| Crystal | Case | Theory | Remark | Result |
|---|---|---|---|---|
| bare W(110) surface | reaction Ru(EtCp)2 → C14H17Ru* + H* (by C-H scission; Ru(EtCp)2 = bis(ethylcyclopentadienyl)ruthenium) at a full inhibitor layer of bis(dimethylamino)dimethylsilane (bound by SiMe2(NMe2)2 → SiC4H12N* + C2H6N*; 1.3 per nm²), 1.48 nm² cell, gas at 10 Pa | transition-state theory on optB88-vdW//r²SCAN+rVV10 | not checked against measurements; an unconfirmed saddle; the inhibitors move aside, over an unknown barrier; with estimated vibrations | k_B T² d ln k/dT for the reaction from the adsorbed state at 250 °C 1.25 eV; log10 k_fwd (k_fwd in s⁻¹, adsorbed reactant) at 250 °C 0.6; log k_b (base 10, backward reaction, s⁻¹) at 250 °C 4.9; log10 of the reactive sticking coefficient at 250 °C -10.0 |
| OH-terminated amorphous HfO₂ (6.7 OH nm⁻²) | reaction O-H* + HfCp2Me2 → O-Hf(C5H5)2Me* + CH4 (HfCp2Me2 = bis(cyclopentadienyl)dimethylhafnium), 1.19 nm² cell, gas at 10 Pa | transition-state theory on optB88-vdW//r²SCAN+rVV10 | r2SCAN+rVV10 missed its lab check on sticking probabilities; one patch of a glass that a learned potential made | k_B T² d ln k/dT for the reaction from the adsorbed state at 250 °C 0.81 eV; log10 k_fwd (k_fwd in s⁻¹, adsorbed reactant) at 250 °C 3.5; log k_b (base 10, backward reaction, s⁻¹) at 250 °C -11.7; log10 of the reactive sticking coefficient at 250 °C -2.5 |
| bare Ru(0001) surface | reaction HfCl4 → HfCl3* + Cl* at a full inhibitor layer of pyridine (bound by pyridine → pyridine*; 2.5 per nm²), less one molecule per cell,, 1.57 nm² cell, gas at 10 Pa | transition-state theory on optB88-vdW//r²SCAN+rVV10 | not checked against measurements; an unconfirmed saddle; the inhibitors move aside, over an unknown barrier; with estimated vibrations | k_B T² d ln k/dT for the reaction from the adsorbed state at 250 °C 0.85 eV; log10 k_fwd (k_fwd in s⁻¹, adsorbed reactant) at 250 °C 4.9; log k_b (base 10, backward reaction, s⁻¹) at 250 °C 4.6; log10(r_fwd / s⁻¹) per site at 250 °C, reverse reaction neglected 4.0 |
| bare C54-TiSi2(001) | reaction Hf(NMe2)4 → C8H23HfN4* + H* (by C-H scission; Hf(NMe2)4 = tetrakis(dimethylamido)hafnium) at a full inhibitor layer of butanethiol (bound by BuSH → C4H9S* + H*; 5.1 per nm²), 1.57 nm² cell, gas at 10 Pa | transition-state theory on rev-vdW-DF2//r²SCAN+rVV10 | not checked against measurements; a higher saddle may lie on the way; an unconfirmed saddle; the slab has a lower form; with estimated vibrations | k_B T² d ln k/dT for the reaction from the adsorbed state at 250 °C 3.35 eV; log10 k_fwd (k_fwd in s⁻¹, adsorbed reactant) at 250 °C -24.1; log10 of the reactive sticking coefficient at 250 °C -39.7 |
| OH-terminated amorphous Al₂O₃ (7.2 OH nm⁻²) | reaction AsH3 → AsH2* + H* (with the H going to the surface's O), 1.11 nm² cell, gas at 10 Pa | transition-state theory on optB88-vdW//r²SCAN+rVV10 | r2SCAN+rVV10 missed its lab check on sticking probabilities; a lower path may exist; one patch of a glass that a learned potential made; the slab has a lower form | k_B T² d ln k/dT for the reaction from the adsorbed state at 250 °C 1.26 eV; log10 k_fwd (k_fwd in s⁻¹, adsorbed reactant) at 250 °C 0.4; log k_b (base 10, backward reaction, s⁻¹) at 250 °C 5.3; log10(r_fwd / s⁻¹) per site at 250 °C, reverse reaction neglected -7.2 |
| amorphous Si3N4 with 4.3 NH2 and 4.3 NH per nm² | reaction N-H* + HfCl4 → N-HfCl3* + HCl at a full inhibitor layer of methanesulfonic acid (bound by MeSO3H + NH2* → CH3SO3* + NH3; 3.4 per nm²), less one molecule per cell,, 1.16 nm² cell, gas at 10 Pa | transition-state theory on r²SCAN+rVV10 | not checked against measurements; an unconfirmed saddle; its edge-sharing tetrahedra may be unusually reactive; one patch of a glass that a learned potential made; the slab has a lower form; with estimated vibrations | k_B T² d ln k/dT for the reaction from the adsorbed state at 250 °C 1.14 eV; log10 of the prefactor of the reaction from the adsorbed state in s⁻¹ at 250 °C 13.1; log10 k_fwd (k_fwd in s⁻¹, adsorbed reactant) at 250 °C 2.1; log k_b (base 10, backward reaction, s⁻¹) at 250 °C 8.5; log10 of the reactive sticking coefficient at 250 °C -4.1 |
| OH-terminated amorphous SiO₂ (4.1 OH nm⁻²) | reaction O-H* + HfCp2Cl2 → O-Hf(C5H5)2Cl* + HCl (HfCp2Cl2 = dichlorobis(cyclopentadienyl)hafnium), 1.45 nm² cell, gas at 10 Pa | transition-state theory on optB88-vdW//r²SCAN+rVV10 | r2SCAN+rVV10 missed its lab check on sticking probabilities; a lower path may exist; one patch of a glass that a learned potential made; the adsorbed and transition states count from slightly different forms of the surface; the slab has a lower form | k_B T² d ln k/dT for the reaction from the adsorbed state at 250 °C 0.95 eV; log10 k_fwd (k_fwd in s⁻¹, adsorbed reactant) at 250 °C 2.1 |
| clean TiN (100) facet | reaction [C4H9O3P]H* + MoO2Cl2 → [C4H9O3P]MoO2Cl* + HCl at a full inhibitor layer of butylphosphonic acid (bound by BuPO3H2 → PC4H10O3* + ½ H2; 5.6 per nm²), less one molecule per cell,, 1.78 nm² cell, gas at 10 Pa | transition-state theory on r²SCAN+rVV10 | not checked against measurements; from a constrained structure, not a true saddle; the adsorbed precursor is ionized, so this holds only at about one per cell; the top may be a constrained point on the way into the layer; with estimated vibrations | k_B T² d ln k/dT for the reaction from the adsorbed state at 400 °C 0.60 eV; log10 of the prefactor of the reaction from the adsorbed state in s⁻¹ at 400 °C 10.9; log10 k_fwd (k_fwd in s⁻¹, adsorbed reactant) at 400 °C 6.4 |
| bare Mo(110) | reaction [O]* + Ru(tmm)(CO)3 → [O]Ru(tmm)(CO)2* + CO (Ru(tmm)(CO)3 = tricarbonyl(trimethylenemethane)ruthenium) at a full inhibitor layer of acetic acid (bound by AcOH → C2H3O* + O* + ½ H2; 3.9 per nm²), less one molecule per cell,, 1.54 nm² cell, gas at 10 Pa | transition-state theory on r²SCAN+rVV10 | not checked against measurements; from a constrained structure, not a true saddle; the top may be a constrained point on the way into the layer; with estimated vibrations | k_B T² d ln k/dT for the reaction from the adsorbed state at 250 °C 0.59 eV; log10 of the prefactor of the reaction from the adsorbed state in s⁻¹ at 250 °C 13.1; log10 k_fwd (k_fwd in s⁻¹, adsorbed reactant) at 250 °C 7.4; log k_b (base 10, backward reaction, s⁻¹) at 250 °C 2.1; log10(r_fwd / s⁻¹) per site at 250 °C, reverse reaction neglected 0.0 |
| OH-terminated amorphous TiO₂ (4.1 OH nm⁻²) | reaction O-H* + Hf(NMe2)4 → O-Hf(NMe2)3* + HNMe2 (Hf(NMe2)4 = tetrakis(dimethylamido)hafnium) at a full inhibitor layer of aniline (bound by aniline + OH* → C6H6N* + H2O; 2.7 per nm²), 1.46 nm² cell, gas at 10 Pa | transition-state theory on optB88-vdW//r²SCAN+rVV10 | not checked against measurements; one patch of a glass that a learned potential made; with estimated vibrations | k_B T² d ln k/dT for the reaction from the adsorbed state at 250 °C 1.06 eV; log10 k_fwd (k_fwd in s⁻¹, adsorbed reactant) at 250 °C 2.9; log10 of the reactive sticking coefficient at 250 °C 0.0 |
| OH-terminated amorphous Ta₂O₅ (4.7 OH nm⁻²) | reaction O-H* + SiMe3(NMe2) → O-SiMe3* + HNMe2 (SiMe3(NMe2) = (dimethylamino)trimethylsilane), 1.27 nm² cell, gas at 10 Pa | transition-state theory on rev-vdW-DF2//r²SCAN+rVV10 | this method missed its lab check on sticking probabilities; a lower path may exist; one patch of a glass that a learned potential made; the slab has a lower form; with estimated vibrations | k_B T² d ln k/dT for the reaction from the adsorbed state at 250 °C 0.48 eV; log10 k_fwd (k_fwd in s⁻¹, adsorbed reactant) at 250 °C 10.0; log k_b (base 10, backward reaction, s⁻¹) at 250 °C 5.0; log10 of the reactive sticking coefficient at 250 °C -1.0 |
| bare Cu(111) | reaction [C4H9S]* + HfCpCl3 → Cl* + [C4H9S]Hf(C5H5)Cl2 (HfCpCl3 = trichloro(cyclopentadienyl)hafnium) at a full inhibitor layer of butanethiol (bound by BuSH → C4H9S* + ½ H2; 6.1 per nm²), 1.48 nm² cell, gas at 10 Pa | transition-state theory on optB88-vdW//r²SCAN+rVV10 | not checked against measurements; a surface atom is drawn up, over an unknown barrier; an inhibitor lifts off the surface, over an unknown barrier; from a constrained structure, not a true saddle; with estimated vibrations | k_B T² d ln k/dT for the reaction from the adsorbed state at 250 °C 2.72 eV; log10 k_fwd (k_fwd in s⁻¹, adsorbed reactant) at 250 °C -13.5; log10 of the reactive sticking coefficient at 250 °C -27.3 |